DFT results

## Mo3ZrS4Se2Te2 (P1, no. 1)
LDA results
remark: doubtful: it includes the strain energy of another functional's geometry
enthalpy of formation: -0.8 eV/atom

## Y2S3 (C2/c)
AM05 results
remark: doubtful: it includes the strain energy of another functional's geometry
enthalpy of formation: -2.0 eV/atom
observed: Y2S3 (P21/m): formation enthalpy -1180 kJ/mol, or -2.446 eV/atom (298 K)

## HfCrAg (P4/nmm)
r²SCAN results
enthalpy of formation: 0.1 eV/atom

## Mg8SeSTe6 (Pm, no. 6)
PBEsol results
enthalpy of formation: -0.9 eV/atom

## CuIr2Mg3 (Cmmm, no. 65)
r²SCAN+rVV10 results
enthalpy of formation: -0.3 eV/atom

## HgIn2Te4 (P-42m)
PET-OMAD-S (machine-learned potential) results
enthalpy of formation: -0.3 eV/atom

## LaCa2S3 (P-3m1, no. 164)
PET-OMat-S (machine-learned potential) results
enthalpy of formation: -2.1 eV/atom

## Cd4SSe2Te (Amm2)
rev-vdW-DF2 results
remark: doubtful: it includes the strain energy of another functional's geometry
enthalpy of formation: -0.5 eV/atom

## MgCdHg2Te4 (P-42m)
PET-OMAD-S+D3(BJ) (machine-learned potential) results
enthalpy of formation: -0.3 eV/atom

## Ti5Ge (Cmmm)
r²SCAN results
enthalpy of formation: -0.3 eV/atom

## BSi2As (I-42d, no. 122)
SevenNet-0 (machine-learned potential) results
enthalpy of formation: 0.0 eV/atom

## Zn2GaLa2Ge (P-6m2, no. 187)
vdW-DF2 results
remark: doubtful: it includes the strain energy of another functional's geometry
enthalpy of formation: -0.5 eV/atom

## silver(III) oxide (Fdd2, no. 43)
r²SCAN results
remark: doubtful: two programs disagree under PBEsol
enthalpy of formation: -0.1 eV/atom
observed: formation enthalpy 34 kJ/mol

## In3Al3SbAs5 (Cm, no. 8)
optB86b-vdW results
remark: doubtful: it includes the strain energy of another functional's geometry
enthalpy of formation: -0.1 eV/atom

## Ga5FeLa (P4/mmm, no. 123)
r²SCAN+rVV10 results
remark: not the ground state; doubtful
enthalpy of formation: -0.3 eV/atom

## Sc4HgSb4S (R3m, no. 160)
LDA results
remark: doubtful: it includes the strain energy of another functional's geometry
enthalpy of formation: -0.4 eV/atom